Ba(ClO3)2·H2O (C2/c), vacant hydrogen site by HSE06 -> ε(+/0) − E_v 1.22 eV, E_c − ε(+/0) 5.88 eV, ε(0/−) − E_v 3.02 eV, E_c − ε(0/−) 4.08 eV
MnAl2Te4 (I-42m), (101) surface, ending in Te over Al by r2SCAN+rVV10 -> γ_surf 0.53 J/m²
wolframite-type TaGaO4(011) surface, top layer O, then Ga, from the bulk band edges by HSE06 -> electron affinity (EA) 2.86 eV
olivine-type Ca2SiS4, vacant sulfur site, 8d site (0.17, 0.54, 0.27) by r2SCAN with HSE06 band edges (remark: further charges may be stable) -> ZPL position for electron capture by a center of charge +1 2.42 eV, reorganization energy for electron capture by the q = +1 defect 1.08 eV, average vibrational quantum for electron capture by a centre of charge +1 36 meV, lower limit on the Huang–Rhys factor for electron capture by a center of charge +1 29.7, classical electron capture barrier for charge state +1 0.42 eV, peak emission energy E_em for electron capture at charge +1 (if radiative) 1.34 eV
AuLaOSe(111) surface (Cmme), top layer half a plane of Au, then La, from the bulk band edges by HSE06 -> electron affinity (EA) 2.05 eV
CaF2 (Fm-3m), O on F's site next to O on F's site by r2SCAN -> relative energy of the most stable configuration found at 3.85 Å separation (q = -2, closest pair set to zero) -0.15 eV, relative energy of the most stable configuration found at 4.71 Å separation (q = -2, closest pair set to zero) -0.31 eV
Be2Na4K2O5 (P4_2/mnm), barium replacing potassium by r2SCAN with HSE06 band edges (remark: further charges may be stable) -> ε(+/0) − E_v 4.00 eV, E_c − ε(+/0) 0.14 eV
SrCaCo(PO4)2 (P-1), (001) surface, ending in Co over O, from the bulk band edges by HSE06 -> ionization potential (IP) 6.10 eV